DFT results

According to harmonic transition-state theory on optB88-vdW//rev-vdW-DF2, the elementary step CH2CHCCH* + * → CHCHCCH* + H* on Ru(10-11) (remark: the same calculation in rev-vdW-DF2 missed its lab check on barriers) has a log10 of the forward rate constant in s⁻¹ (200 °C) of 10.4, a log10 of the forward rate constant in s⁻¹ (300 °C) of 10.9, a log10 of the forward rate constant in s⁻¹ (400 °C) of 11.2, a log10 of the backward rate constant in s⁻¹ (300 °C, per site at unit coverages) of 7.2 and a log10 of the reaction probability per collision from the gas (300 °C) of 0.0.

According to harmonic transition-state theory on r²SCAN+rVV10//rev-vdW-DF2, the CH2OH* fragmentation step giving CH2* + OH* on an Mo(110) slab (remark: the same calculation in rev-vdW-DF2 missed its lab check on barriers) has a log10 of the forward rate constant in s⁻¹ (200 °C) of 11.3, a log10 of the forward rate constant in s⁻¹ (300 °C) of 11.6, a log10 of the forward rate constant in s⁻¹ (400 °C) of 11.8 and a log10 of the backward rate constant in s⁻¹ (300 °C, per site at unit coverages) of -5.9.